Task: estimate the HSEsol result for an ultrathin sheet of InSiS3.
Answer: calculated band gap 2.8 eV

Task: estimate the HSE06 result for the (101) facet of vanadium dioxide(R) (4.8 Å film) (remark: doubtful: the cells may be in different spin or electronic states, so their differences needn't come from the stated change).
Answer: largest spin moment on one atom 0.869 μB

Q: What does HSE06 give for neutral nitrogen in an interstitial position (N(i)) in Ru2PtAl3 in Cmmm (24-atom cell, from the pure elements) (remark: doubtful: it includes the strain energy of another functional's geometry)?
A: The formation energy is 1.8 eV.

Q: What does HISS give for the (100) surface of Be2Y2SiO7 in P-421m (7.3 Å film)?
A: The calculated band gap is 6.2 eV.

Q: What does HSE06 give for Sr2SnSb2 (100) in P4/mbm (16.4 Å film) (remark: doubtful: it includes the strain energy of another functional's geometry)?
A: The surface energy is 0.3 J/m2.

Q: What does PBEsol give for ordered CaAuAs0.5Sb0.5 in P3m1?
A: The lattice constant a is 4.519 Å and the lattice constant c is 7.722 Å.

Q: What does r2SCAN give for Ni substituting for Si in BaCo2Si2 in I4/mmm (1 in 10)?
A: The substitution energy is 3.1 eV.

Task: estimate the r2SCAN result for Ti2PtSi2 in P4/mbm.
Answer: calculated band gap 0.0 eV

Q: What does r²SCAN+D3(BJ) give for the (100) surface of Cd3Hg2Te5 in Imm2 (6.9 Å film)?
A: The electron affinity is 3.8 eV.

Q: What does LDA give for KNa2P (100) in Pmmn (14.7 Å film) (remark: doubtful: it includes the strain energy of another functional's geometry)?
A: The surface energy is 0.5 J/m2.

Task: estimate the HSE06 result for Sn4As3Se in Cmmm.
Answer: calculated band gap 0.0 eV

Q: What does LC-ωPBE give for cadmium(II) oxide in P6_3mc?
A: The calculated widest gap near the Fermi level is 6.195 eV and the calculated gap between filled and empty levels is 6.195 eV.
Measurements on CdO (Fm-3m) find an optical gap of 2.3 eV (direct).